Computed values

Q: What does HSE06 give for CaMgNi4 (space group F-43m, No. 216) (remark: doubtful: a missing or small moment may come from starting with too little spin, or none)?
A: The formation energy per atom is -0.07 eV atom⁻¹.

Task: estimate the r²SCAN result for Ir2CoCuAl4 (space group C222, No. 21).
Answer: formation energy per atom -0.66 eV atom⁻¹

Task: estimate the r²SCAN result for monoclinic Cu2SiS3 (space group Cc, No. 9).
Answer: formation energy per atom -0.57 eV atom⁻¹

Task: estimate the LDA result for Cu2ZrAs2 (space group P-3m1, No. 164).
Answer: formation energy per atom -0.50 eV atom⁻¹